Formula  Symmetry  System  Method  Remark  Result  experiment
WCSe  C2/m  on the lattice of WCS  PBE  -  DOS within ~0.2 eV of E_F 0.444 states/eV per atom  -
HfTe2  P-3m1  -  LDA  -  DOS within ~0.2 eV of E_F 0.312 states/eV per atom; average Fermi velocity 5.599 10⁵ m/s  -
ordered Zr0.5Ti0.5Se2  No. 10  +3% biaxial strain in the (100) plane, other dimensions held  LDA  doubtful  DOS within ~0.2 eV of E_F 0.191 states/eV per atom  -
hexagonal close-packed rhenium  -  +1.5% biaxial strain in the (0001) plane  LDA  -  DOS within ~0.2 eV of E_F 0.853 states/eV per atom; elastic strain energy 14.28 meV per atom; half-trace of the in-plane stress tensor (compression negative) 10.83 GPa  -
ordered Hf0.5Zr0.5Si0.5Ge0.5  No. 6  +2% biaxial strain in the (001) plane  WC  -  DOS within ~0.2 eV of E_F 0.307 states/eV per atom  -
HfTaS3Se  P3m1  -1.5% uniaxial strain along [1-100]  LDA  -  DOS within ~0.2 eV of E_F 0.364 states/eV per atom  -
hcp rhodium  No. 194  +1% uniaxial strain along [0001], other dimensions held  PBE  -  DOS within ~0.2 eV of E_F 1.777 states/eV per atom; elastic strain energy 1.741 meV per atom; uniaxial stress (tension positive) 3.946 GPa  -
2H-tantalum disulfide  -  -  r2SCAN  -  DOS within ~0.2 eV of E_F 0.711 states/eV per atom  -
N3NbV2  No. 174  -  WC  -  DOS within ~0.2 eV of E_F 0.291 states/eV per atom  -
SrZn2Sb2  P-3m1  -  PBE  doubtful  DOS within ~0.2 eV of E_F 0.041 states/eV per atom  -
Ru5TiW4  No. 123  -  AM05  -  DOS within ~0.2 eV of E_F 0.840 states/eV per atom  -
FeNi4  No. 12  +1.6% uniaxial strain along [100], other dimensions held  PBE  -  DOS within ~0.2 eV of E_F 1.277 states/eV per atom; electron spin polarization in an energy window around E_F -73.72 %; largest atomic spin magnetic moment 2.728 μ_B; elastic strain energy 2.832 meV per atom; uniaxial stress (tension positive) 5.331 GPa  -
IrCuAl6  P-6m2  at 5 GPa  PBEsol  -  DOS within ~0.2 eV of E_F 0.321 states/eV per atom  -
Ti2MoWCN  Imm2  -  rSCAN  -  DOS within ~0.2 eV of E_F 0.732 states/eV per atom  -
CaGaPtZn  No. 160  -  PBEsol  -  DOS within ~0.2 eV of E_F 0.470 states/eV per atom; average Fermi velocity 5.839 10⁵ m/s  -
Bi2Te3-type indium(III) telluride  No. 166  on the lattice of Sb2Te3  PBE+D3(BJ)  -  DOS within ~0.2 eV of E_F 0.326 states/eV per atom  -
MoReTe4  P-6m2  -  r2SCAN+rVV10  -  DOS within ~0.2 eV of E_F 0.320 states/eV per atom; electron spin polarization in an energy window around E_F 77.76 %; largest atomic spin magnetic moment 1.006 μ_B  -
CdP2Sn2  No. 99  at 10 GPa  PBEsol  -  DOS within ~0.2 eV of E_F 0.414 states/eV per atom  -
ordered Ba0.5Sr0.5PtAs  No. 164  -3% uniaxial strain along [11-20]  PBE  -  DOS within ~0.2 eV of E_F 0.659 states/eV per atom; elastic strain energy 6.926 meV per atom; uniaxial stress (tension positive) -2.688 GPa  -
TiCo  P-6m2  -  rSCAN  -  DOS within ~0.2 eV of E_F 1.283 states/eV per atom; average Fermi velocity 2.338 10⁵ m/s  -
Co3Fe2Pt  No. 65  -3% uniaxial strain along [001]  PBEsol  -  DOS within ~0.2 eV of E_F 0.853 states/eV per atom; electron spin polarization in an energy window around E_F -63.20 %; largest atomic spin magnetic moment 2.753 μ_B; elastic strain energy 6.423 meV per atom; uniaxial stress (tension positive) -5.718 GPa  -
Co2Ni2PdPt  No. 156  +0.8% uniaxial strain along [0001]  PBEsol  -  DOS within ~0.2 eV of E_F 1.181 states/eV per atom; electron spin polarization in an energy window around E_F -70.86 %; largest atomic spin magnetic moment 1.867 μ_B; elastic strain energy 0.762 meV per atom; uniaxial stress (tension positive) 2.611 GPa  -
NbO6SbSn2  No. 25  on the lattice of Pb2SbNbO6  PBEsol  -  DOS within ~0.2 eV of E_F 0.229 states/eV per atom  -
AlB2-type VB2  P6/mmm  -  PBEsol  -  DOS within ~0.2 eV of E_F 0.393 states/eV per atom; average Fermi velocity 5.011 10⁵ m/s; G_VRH 256.9 GPa; Hill Young's modulus E_H 599.3 GPa; elastic constant C11 713.7 GPa; elastic constant C12 125.1 GPa  Young's modulus 510 GPa